Calculated properties

Q: What does r2SCAN give for Sr3Au2Sn2 (C2/m)?
A: The minimum interatomic distance is 2.824 Å.

Q: What does PBEsol give for NaSnF2Cl (P21/m)?
A: The minimum interatomic distance is 2.089 Å.